Simulation summary

Compound	Space group	Functional	ΔHf [eV atom⁻¹]
NaCd2InSe3S	Cm, No. 8	PBEsol	-0.68